First-principles data

At the r2SCAN+rVV10 level, a sheet of CaMnCl6 (C2) (2 layers) shows a calculated band gap of 1.66 eV.
At the HSE06 level, LaCo2Zn5 (Immm) shows a calculated band gap of 0.00 eV.
At the rVV10 level, Zr3S5Te (P31m) shows a calculated band gap of 0.57 eV.
At the HSE12 level, the (001) surface of Au5Zn2 (C2/c) (11.0 Å film) shows a calculated band gap of 0.00 eV.
According to HISS, the (001) surface of Y2Se3 (Fddd) (6.0 Å film) has a calculated band gap of 3.03 eV.
At the HSE06 level, the (100) YScCr2O8 surface (I-4m2) (t_film = 3.5 Å) (remark: doubtful) shows a calculated band gap of 1.84 eV.
At the HSE06 level, the (11-20) LiZrSe2 surface (P-3m1) (t_film = 11.0 Å) shows a calculated band gap of 0.00 eV.
According to r2SCAN, Ca5MgTe5S (Cm) has a calculated band gap of 2.00 eV.